Calculated properties

* solid Rh(C6H10)(C5H5) (C6H10 has SMILES C=CCCC=C), molecular crystal, space group Pc, 2 formula units per primitive cell, hypothetical packing copied from the Co analogue, an ordered model of a disordered crystal: rev-vdW-DF2 mass per unit volume 1.750 g/cm^3, unique-axis cell parameter 12.792 Å
* MoCl₄(ads) → MoCl₃(ads) + Cl(ads) on Mo(110) at a Cl precoverage of 8.0 nm⁻², A = 1.12 nm²: RPBE//rev-vdW-DF2 (remark: the barrier may be far too high, as the path may not begin at the reactant's lowest pose; any barrier to entering the layer is left out) apparent activation barrier, referenced to the gas-phase reactant 2.72 eV
* reaction IrF6(g) + (CH3)3CNH2(g) → Ir(s) + CH3CCH(g) + HCN(g) + 6 HF(g): ωB97M(2) with measured sublimation enthalpies (remark: the same calculation in ωB97M-V missed its lab check) ΔrH(298 K) -2.34 eV
* gaseous AlH2(SiMe3)⁺, doublet, cation of: dihydrido(trimethylsilyl)aluminium: ωB97X-D3(BJ) center–ligand internuclear distance R(Al–H) 1.563 Å, interatomic distance d(Al-Si) 2.544 Å, H–Al–H angle 142 °, smallest angle between Al–H and Al–Si bonds at the same Al atom 108 °, maximum H-Al-Si angle 110 °
* CH₃-terminated Si(111) (one CH₃ per top-layer Si), etch step (*Si)3Si(CH3) + HF(g) → (*Si)2SiF(CH3) + *SiH (HF breaking the Si-Si back bond), in-plane cell area of 1.15 nm²: HSE06-D3(BJ)//r2SCAN+rVV10 with a CCSD(T) cluster correction (remark: r2SCAN+rVV10 missed its lab check on barriers; a lower path may exist) reaction barrier measured from the adsorbed initial state 2.66 eV, ΔETS vs. isolated reactants 2.55 eV, backward barrier 2.32 eV
* bcc Mo(110) / 28.3 O atoms per nm² / bcc W(110) junction, listed bottom to top, strain ≤ 0.3%, close-packed rows parallel: PBEsol (remark: the same calculation in r2SCAN missed its lab check; an idealized interface; the parted faces rebuild) work of separation at the weakest cut 0.68 J m⁻²
* H-covered 4H-SiC(0001) with bilayer steps, apart from the reacting sites, reaction Si2H6(g) → SiH3* + SiH3* (dissociative adsorption) at two neighbouring atoms of a step's edge (bare C and bare C), surface supercell of 2.62 nm²: r2SCAN+rVV10 product Si–C distance for the shorter of the two bonds formed in the reaction 1.92 Å, larger of the two new silicon–carbon bond lengths in the product structure 1.92 Å
* a free-standing (010) film of 2 cation layers cut from polar orthorhombic (Pca21) Hf0.5Zr0.5O2, polar axis c, Hf and Zr in alternate planes, with 2 H2O taken up on each face per 27 Å² cell: LDA on r2SCAN+rVV10 geometries (remark: the same calculation in r2SCAN+rVV10 missed its lab check; rough, as the bare film leaves this phase) adsorption energy per H₂O relative to the bare film (negative if favorable) -1.852 eV